1. ZnCuGaAl (Cmme): HSE06 (remark: doubtful: it includes the strain energy of another functional's geometry) enthalpy of formation 0.0 eV atom⁻¹
2. ZrGeO4 (Cmmm): r2SCAN lowest optical-branch frequency at the BZ center (negative for an imaginary mode) 131.9 cm^-1, mean electronic dielectric constant ε_∞ 4.490, long-wavelength index of refraction (isotropic average) 2.119
3. NaCuC2 (P4/mmm): PBEsol (remark: without LO-TO splitting) highest optical phonon frequency at Γ 1968 cm^-1
4. CaMgS2 (P4/mmm), +2.4% biaxial strain in the (001) plane: PET-MAD-S 1.6 (machine-learned potential) atomic volume 21 Å^3/atom
5. SiGeO4 (P1), +1% biaxial strain in the (100) plane: r2SCAN lowest optical-branch frequency at the BZ center (negative for an imaginary mode) 63.23 cm^-1, mean electronic dielectric constant ε_∞ 2.614, long-wavelength index of refraction (isotropic average) 1.617
6. HfO2 (Pca21), -3% uniaxial strain along [010]: r2SCAN lowest optical-branch frequency at the BZ center (negative for an imaginary mode) 129.3 cm^-1, orientation-averaged phonon thermal conductivity at 300 K 11.74 W/m-K, direction-averaged lattice contribution to the thermal conductivity at 300 K with every element isotopically pure 11.78 W/m-K; vs lab value: unstrained HfO2 (phase not stated): thermal conductivity 1.14 W/(m K) (298 to 698 K)
7. CdHg3S2Te2 (R3m): PBEsol calculated bandgap 0.0 eV
8. Cu2PS4 (I-42m), +2.4% biaxial strain in the (001) plane: SevenNet-l3i5 (machine-learned potential) atomic volume 20 Å^3/atom
9. VGa (Cmcm), -0.75% biaxial strain in the (001) plane: r2SCAN atomic volume 14 Å^3/atom
10. TlMgInCl6 (P312): HSE06 calculated bandgap 4.6 eV
11. TiRhAl2 (I4/mmm), at 4.5 GPa: PBEsol density of states within about 0.2 eV of the Fermi energy 0.894 states/eV per atom, average band velocity magnitude at E_F 2.197 10⁵ m/s, spin polarization ratio near the Fermi energy 79.53 %, largest atomic spin magnetic moment 0.910 Bohr magnetons
12. AgZnSbO4 (I-4): HISS calculated bandgap 3.2 eV
13. KCuS (Cmcm): WC directionally averaged hole effective mass (harmonic mean) 0.288 m_0
14. K2NaH2F (Cm), -2.4% biaxial strain in the (001) plane: r2SCAN (remark: without LO-TO splitting) highest optical phonon frequency at Γ 931 cm^-1
15. HfTi2O (Cmmm): MACE-MPA-0 (machine-learned potential) (remark: without LO-TO splitting) highest optical phonon frequency at Γ 393 cm^-1
16. LaTi2Mn3 (P4/mmm): PBEsol+DMFT largest paramagnetic-state d-shell local moment at long times 2.425 Bohr magnetons, maximum equal-time d-shell moment 2.939 Bohr magnetons
17. NbSbP2O10 (P4mm), +1.6% biaxial strain in the (001) plane, other dimensions held: PET-MAD-S 1.6 (machine-learned potential) E_strained − E_unstrained 7.193 meV per atom, half-trace of the in-plane stress tensor (compression negative) 6.002 GPa
18. K2C4N4IBr (C2/m): HSE06+BSE binding energy E_b of the lowest-energy direct exciton 2.217 eV, n_BSE(589 nm) 1.712
19. SrZrAu2 (P4/mmm), on the lattice of SrZrPt2: PBEsol density of states within about 0.2 eV of the Fermi energy 0.898 states/eV per atom, average band velocity magnitude at E_F 3.605 10⁵ m/s, ħω_p (directional average) 4.535 eV, ab-plane unscreened plasma frequency 5.232 eV, intraband plasma frequency ω_p (E ∥ c) 2.635 eV, (ρλ)_avg over directions 11.14 10⁻¹⁶ Ω m²
20. K2Li2SeTe (P4mm), +2.4% uniaxial strain along [110]: LDA (remark: without LO-TO splitting) highest optical phonon frequency at Γ 356 cm^-1
21. CuGaSeS (I2_12_12_1): LDA atomic volume 19 Å^3/atom
22. CaMgBiH (P4/nmm): HSE06 lowest optical-branch frequency at the BZ center (negative for an imaginary mode) 66.48 cm^-1
23. CsKPtH2 (R3m): r2SCAN atomic volume 29 Å^3/atom
24. Ni5PtRh2 (I4/mmm): r2SCAN total magnetic moment per atom 0.8 μB per atom